With DFT-r2SCAN, we obtain for ScTiN2 in P4/mmm a lattice parameter a of 3.090 angstrom and a lattice parameter c of 4.359 angstrom. With DFT-PBEsol, we obtain for the (001) surface of CoCu2 in I4/mmm (11.0 Å film) an electronic DOS in a window of about ±0.2 eV centered on the Fermi energy of 0.916 states/eV per atom, a spin polarisation in the vicinity of the Fermi level of -61.72 % and a largest single-site spin moment (m_max) of 1.591 μ_B. With PET-OMat-S (machine-learned potential), we obtain for a neutral Se-on-Ge antisite in SnGeSe4 in P2/m (under +1.5% of biaxial strain in the (100) plane ({0001} on the underlying hexagonal axes), 24-atom cell, from the pure elements) (remark: doubtful: it includes the strain energy of another functional's geometry) a ΔE_f of 0.83 eV. Calculations on the Ba4In2S5Te2(100) surface in P4/mbm (12.7 Å film) with DFT-PBE yield a surface formation energy of 0.37 J m-2. With MACE-MPA-0 (machine-learned potential), we obtain for the (010) surface of ZnAs in Pbca (7.3 Å film) a surface formation energy of 0.53 J m-2. With DFT (LDA), we obtain for the (010) surface of TiNbB2 in Amm2 (6.5 Å film) an E_vac − E_F of 3.74 eV. Calculations on a nanosheet of HgSO4 in Pmn2_1 (1 layer) with DFT (LDA) yield a CBM depth below vacuum of 5.57 eV. Calculations on a substitutional Zn impurity at the Sb site in a sheet of BiSbSeTe2 (14.3% Zn) with DFT-HSE06 yield a theoretical widest DOS gap near the Fermi level E_F of 1.061 eV, a theoretical gap between the highest occupied and lowest unoccupied levels of 0.092 eV and a largest single-site spin moment (m_max) of 0.040 μ_B. With DFT-PBEsol, we obtain for a substitutional Cd impurity at the Cu site (site 1 of 2) in kesterite-type Cu2ZnSnS4 (under +2% of biaxial strain in the (001) plane, 1 in 8) a lattice parameter a of 5.490 angstrom, a lattice parameter c of 10.70 angstrom, an average distance from the dopant site to its 4 nearest neighbors of 2.517 angstrom and a lattice volume change on a per-atom basis of 2.243 %. Calculations on a substitutional Ti impurity at the Fe site (site 1 of 2) in BiFe2AlO6 in R3 (1 in 8) with DFT-PBE (remark: doubtful: the moment doesn't fit the electron count, so bands are partly filled on this k-mesh) yield a theoretical widest DOS gap near the Fermi level E_F of 0.623 eV and a theoretical gap between the highest occupied and lowest unoccupied levels of 0.000 eV. Calculations on antiperovskite Ca3NBi with PET-OMAD-S (machine-learned potential) yield a largest normal-mode wavenumber at the simulation cell's Brillouin-zone center of 312.2 cm^-1. Calculations on the W2MoSi6(001) surface in C222 (19.8 Å film) with r2SCAN+rVV10 yield an E_vac − E_F of 4.24 eV. With DFT-r2SCAN, we obtain for a neutral vacant Sn site (site 3 of 3) in Sn3SiGe4 in Cm (32-atom cell) an average outward relaxation of the first-neighbor shell around the defect of -0.259 angstrom and a greatest distance moved by any host atom of 0.604 angstrom. With DFT (LDA), we obtain for the HfMoCN(11-20) surface in P3m1 (5.9 Å film) an E_vac − E_F of 3.82 eV. With optB88-vdW, we obtain for a neutral vacant Sb site (site 3 of 3) in BiSb3SeTe5 in Cm (30-atom cell, from the pure elements) (remark: doubtful: it includes the strain energy of another functional's geometry) a ΔE_f of 1.43 eV. With HSE03, we obtain for the (010) surface of SiGe in Imm2 (17.8 Å film, hydrogen-capped) a theoretical bandgap of 1.31 eV. In the lab, Si0.5Ge0.5 (alloy, amorphous) shows an optical gap of 1.45 eV (film, hydrogenated a-Si,Ge:H, about 50 at.% Ge, glow discharge, Tauc plot). Calculations on the TiSi2(010) surface in Immm (11.9 Å film) with RPBE (remark: doubtful: it includes the strain energy of another functional's geometry) yield a surface formation energy of 1.63 J m-2. Calculations on ZrTiO4 in Pmma with r2SCAN+D3(BJ) yield a heat of formation of -3.50 eV/atom. As measured, ZrTiO4 (Pbcn) has a formation enthalpy of -2024.1 kJ/mol (298 K). With DFT-r2SCAN, we obtain for Ta2W2Ge3Si5 in Pm a lattice parameter a of 4.663 angstrom, a lattice constant b of 4.642 angstrom, a lattice parameter c of 8.062 angstrom and a conventional-cell β of 90.19 degrees. Calculations on the Ga3As2Sb(010) surface in Cc (3.6 Å film) with HSE06@PBE yield a theoretical minimum vertical band gap of 2.377 eV. Calculations on a neutral vacant Sn site in RbSn2AsBr2 in P-6m2 (24-atom cell) with DFT-PBEsol yield an average outward relaxation of the first-neighbor shell around the defect of -0.077 angstrom and a greatest distance moved by any host atom of 0.931 angstrom. With DFT-PBE, we obtain for Mo2C in Pbcn a volume per atom of 12.5 Å^3/atom. Calculations on Y3Ni2PdAl3 in P-6 with DFT-r2SCAN yield a theoretical bandgap of 0.00 eV. Calculations on the Cd2SeTe(11-20) surface in P3m1 (6.7 Å film) with PBE0@PBE yield a theoretical bandgap of 3.14 eV. With DFT-PBEsol, we obtain for a substitutional Te impurity at the Cl site in matlockite-type BaFCl (1 in 8) a total spin magnetic moment of the cell of 1 μ_B and a largest single-site spin moment (m_max) of 0.343 μ_B. Calculations on a nanosheet of MnFeTe2 in P-4m2 (1 layer) with DFT (LDA) yield a net magnetic moment μ of 1.01 Bohr magnetons per atom. With DFT-PBEsol, we obtain for the MgZnTe2(11-20) surface in R3m (6.6 Å film) a mean nearest-neighbour distance of 2.637 angstrom, a film thickness (nucleus to nucleus) of 4.911 angstrom and a minimum nearest-neighbour distance of 2.577 angstrom. Calculations on a neutral vacant Ta site in Li2TaSbO6 in R-3 (40-atom cell) with DFT-PBE yield a theoretical widest DOS gap near the Fermi level E_F of 2.566 eV and a theoretical gap between the highest occupied and lowest unoccupied levels of 0.000 eV. Calculations on a neutral vacant Na site in NaCu2 in Fd-3m (48-atom cell, Cu-rich) with DFT-r2SCAN (remark: doubtful) yield a ΔE_f of 1.44 eV. With rev-vdW-DF2, we obtain for In5GaSe4S2 in Cm a volume per atom of 28.0 Å^3/atom. With DFT-PBE, we obtain for Zn substituting for Ni (site 1 of 2) in InSbNi2O6 in R3 (25% Zn) (remark: not the ground state) a total spin magnetic moment of the cell of 6 μ_B and a largest single-site spin moment (m_max) of 1.579 μ_B. With DFT-PBE, we obtain for the Ge-IV(110) surface (7.5 Å film, hydrogen-capped) a VBM depth below vacuum of 4.52 eV.